Simulation summary

We ran PBEsol on rescaled r2SCAN geometries on O trapped at a vacancy in Mo (Im-3m) (remark: not checked against measurements) and found that its log10 of the vacancies per host atom needed to trap half of the O (100 °C) is -35.9, its log10 of the vacancies per host atom needed to trap half of the O (400 °C) is -19.6 and its log10 of the vacancies per host atom needed to trap half of the O (800 °C) is -12.0.

We ran r2SCAN+rVV10 on rescaled r2SCAN geometries on oxygen trapped by the molybdenum vacancy in cubic Mo3Si (Pm-3n) (remark: not checked against measurements) and found that its log10 of the vacancies per host atom needed to trap half of the O (100 °C) is -30.5, its log10 of the vacancies per host atom needed to trap half of the O (400 °C) is -17.2 and its log10 of the vacancies per host atom needed to trap half of the O (800 °C) is -11.1.

When O bound to a monovacancy in cubic Ta (Im-3m) is calculated with PBEsol on rescaled r2SCAN geometries (remark: not checked against measurements), the log10 of the vacancies per host atom needed to trap half of the O (100 °C) is -14.2, the log10 of the vacancies per host atom needed to trap half of the O (400 °C) is -8.0 and the log10 of the vacancies per host atom needed to trap half of the O (800 °C) is -5.1.

We ran r2SCAN meta-GGA on oxygen trapped by the aluminum vacancy in cubic Al3Sc (Pm-3m) (remark: not checked against measurements) and found that its log10 of the vacancies per host atom needed to trap half of the O (100 °C) is -5.6, its log10 of the vacancies per host atom needed to trap half of the O (400 °C) is -3.4 and its log10 of the vacancies per host atom needed to trap half of the O (800 °C) is -2.4.

When O trapped at a vacancy of Si in Pd2Si (P-62m) (the lowest of the inequivalent Si sites) is calculated with r2SCAN+rVV10 on rescaled r2SCAN geometries (remark: not checked against measurements), the log10 of the vacancies per host atom needed to trap half of the O (100 °C) is -10.2, the log10 of the vacancies per host atom needed to trap half of the O (400 °C) is -5.8 and the log10 of the vacancies per host atom needed to trap half of the O (800 °C) is -3.7.

When O bound to a monovacancy in cubic Co (Fm-3m) (ferromagnetically ordered) is calculated with RPBE (remark: not checked against measurements), the log10 of the vacancies per host atom needed to trap half of the O (100 °C) is -14.3, the log10 of the vacancies per host atom needed to trap half of the O (400 °C) is -8.3 and the log10 of the vacancies per host atom needed to trap half of the O (800 °C) is -5.6.

When oxygen trapped by the silicon vacancy in cubic CoSi (P2_13) is calculated with r2SCAN meta-GGA (remark: not checked against measurements), the log10 of the vacancies per host atom needed to trap half of the O (100 °C) is -29.0, the log10 of the vacancies per host atom needed to trap half of the O (400 °C) is -16.3 and the log10 of the vacancies per host atom needed to trap half of the O (800 °C) is -10.5.

When O trapped at a vacancy in Ir (Fm-3m) is calculated with PBEsol on rescaled r2SCAN geometries (remark: not checked against measurements), the log10 of the vacancies per host atom needed to trap half of the O (100 °C) is -31.3, the log10 of the vacancies per host atom needed to trap half of the O (400 °C) is -17.8 and the log10 of the vacancies per host atom needed to trap half of the O (800 °C) is -11.5.